[r²SCAN] ZnIn2Se4 (I-4): ΔEf = -0.8 eV atom⁻¹
[r²SCAN] tetragonal Nb2Pt3 (I4/mmm) (remark: without LO-TO splitting): top zone-centre optical mode = 239 1/cm
[GGA-PBEsol] trigonal Ba3Al2MoO9 (P-3m1), under 4 GPa: theoretical band gap Eg = 1.6 eV
[PET-OMat-S (machine-learned potential)] GaInSSe (R3m): average volume per atom = 24 Å^3/atom
[optB88-vdW] Ir2SnPb3 (Pn-3m), +1.5% shear strain between [001] and [110]: theoretical band gap Eg = 0.0 eV
[PET-OMat-S (machine-learned potential)] tetragonal Nb2OsNiSn2 (I-42d): elastic stiffness constant C44 = 58.32 GPa, VRH Poisson's ratio = 0.330, vL (polycrystal) = 5.002 km/s, transverse sound velocity vt of the polycrystalline aggregate = 2.518 km/s, Debye temperature from elastic constants = 312.7 K
[HSE] orthorhombic InAl3N4 (Pmm2): theoretical minimum direct energy gap = 3.326 eV
[HSE] rhombohedral Y2ZnPt3 (R-3m): DOS within ~0.2 eV of EF = 0.375 states/eV per atom, modulus of rigidity (Hill average) = 56.22 GPa, VRH-averaged elastic modulus E = 149.3 GPa, elastic stiffness constant C11 = 268.0 GPa, elastic stiffness constant C12 = 75.94 GPa, elastic stiffness constant C13 = 89.28 GPa
[r²SCAN] orthorhombic TlIn4I4Br (Immm): ΔEf = -0.7 eV atom⁻¹
[GGA-PBEsol] tetragonal TiCuGeSi (P4/nmm): ΔEf = -0.5 eV atom⁻¹
[HSE12] Ru2CoAl3 (P4/mmm): elastic stiffness constant C33 = 397.4 GPa, elastic stiffness constant C44 = 131.5 GPa, VRH Poisson's ratio = 0.244, vL (polycrystal) = 7.175 km/s, transverse sound velocity vt of the polycrystalline aggregate = 4.175 km/s, Debye temperature from elastic constants = 594.6 K
[PET-OMAD-S (machine-learned potential)] orthorhombic NaMg2InSe2S2 (Fmm2): average volume per atom = 26 Å^3/atom
[PET-OMat-S (machine-learned potential)] rhombohedral Hf3Al4B2 (R32): B0 = 132 GPa
[r²SCAN] ZrTiAg (P4/mmm): average volume per atom = 19 Å^3/atom
[rSCAN] cubic Sr2ZrAlO6 (Fm-3m): DOS within ~0.2 eV of EF = 0.457 states/eV per atom
[LDA] tetragonal ZrGaAl2 (I4/mmm): DOS within ~0.2 eV of EF = 0.303 states/eV per atom, avg. Fermi velocity vF = 6.735 10⁵ m/s